Simulation summary

According to DFT (r2SCAN), Y<sub>3</sub>Ag<sub>2</sub>Al<sub>7</sub> (No. 166) has a maximum ρλ over the transport axes of 25.7 ×10⁻¹⁶ Ω m².
According to DFT (r2SCAN), Y<sub>3</sub>Rh<sub>4</sub>Zn (No. 123) has a maximum ρλ over the transport axes of 17.1 ×10⁻¹⁶ Ω m².
According to DFT (r2SCAN), VRu<sub>4</sub>Ga<sub>3</sub> (No. 139) has a maximum ρλ over the transport axes of 12.2 ×10⁻¹⁶ Ω m².
According to r²SCAN+rVV10, Sr6AuN (C2/m) has a maximum ρλ over the transport axes of 48.4 ×10⁻¹⁶ Ω m² and a transport spin polarization P<sub>t</sub> of 2 %.
According to DFT (r2SCAN), Ta<sub>4</sub>VW<sub>3</sub> (No. 47) has a maximum ρλ over the transport axes of 16.0 ×10⁻¹⁶ Ω m².
At the DFT (r2SCAN) level, Y2ScRuGa3Ge2 (Amm2) shows a maximum ρλ over the transport axes of 59.8 ×10⁻¹⁶ Ω m².
According to DFT (r2SCAN), Sc<sub>4</sub>RuCu<sub>2</sub>Zn (No. 166) has a maximum ρλ over the transport axes of 14.5 ×10⁻¹⁶ Ω m².
At the DFT (r2SCAN) level, Cr<sub>5</sub>Rh (No. 65) shows a maximum ρλ over the transport axes of 19.7 ×10⁻¹⁶ Ω m² and a transport spin polarization P<sub>t</sub> of 31 %.
According to DFT (r2SCAN), La<sub>2</sub>Mn<sub>3</sub>Cu<sub>9</sub>As<sub>7</sub> (No. 174) has a maximum ρλ over the transport axes of 284 ×10⁻¹⁶ Ω m² and a transport spin polarization P<sub>t</sub> of -3 %.
According to DFT (r2SCAN), Ba<sub>2</sub>Cu<sub>6</sub>As<sub>3</sub> (No. 189) has a maximum ρλ over the transport axes of 202 ×10⁻¹⁶ Ω m².
According to r²SCAN+rVV10, La<sub>6</sub>IrPt<sub>2</sub>Br<sub>3</sub> (No. 12) has a maximum ρλ over the transport axes of 111 ×10⁻¹⁶ Ω m².
At the DFT (r2SCAN) level, Y<sub>3</sub>Cu<sub>4</sub>Si<sub>4</sub> (No. 71) shows a maximum ρλ over the transport axes of 49.8 ×10⁻¹⁶ Ω m².
At the DFT (r2SCAN) level, Ti4Ag3 (I4/mmm) shows a maximum ρλ over the transport axes of 17.5 ×10⁻¹⁶ Ω m².
According to r²SCAN+rVV10, K<sub>3</sub>AgAu<sub>2</sub>Cl<sub>9</sub> (No. 164) has a maximum ρλ over the transport axes of 67.4 ×10⁻¹⁶ Ω m².
At the DFT (r2SCAN) level, IrAl<sub>2</sub> (No. 62) shows a maximum ρλ over the transport axes of 29.5 ×10⁻¹⁶ Ω m².
At the DFT (r2SCAN) level, Co<sub>3</sub>Si (No. 59) shows a maximum ρλ over the transport axes of 11.4 ×10⁻¹⁶ Ω m² and a transport spin polarization P<sub>t</sub> of 80 %.